Calculated properties

Q: What does r2SCAN ΔSCF on r2SCAN+rVV10 geometries give for a Si atom (bonded to 3 Cl, and to O of the surface) of intact adsorbed SiHCl3 on clean a-InGaZnO₄ slab (0.86 nm⁻² coverage) (remark: its lab check passed, but had no case like this; one small patch, and a learned potential made the glass; partly dissociated, with a bond stretched by over 18%; at best metastable, as a reacted form is lower)?
A: The binding energy E_b of the silicon 2p3/2 level with respect to the vacuum level of the surface without adsorbates (calibrated to one measured line) is 109.26 eV.

Q: What does DD-r2SCAN give for a Hg atom occupying a Si lattice site in quartz (SiO₂) [P3₂21] (spin magnetic moments of 1 and 0 μB in charge states -1 and -2, respectively, metastable in charge state -2) (remark: such values missed their lab check)?
A: The classical (Franck-Condon) emission energy for radiative electron capture at charge -1 is 3.51 eV, the vertical photoionisation energy for electron release from charge state -2 is 6.19 eV, the classical (Franck-Condon) emission energy for radiative hole capture at charge -2 is 4.39 eV and the E_abs for hole photoemission to the valence band from q = -1 (vertical) is 7.07 eV.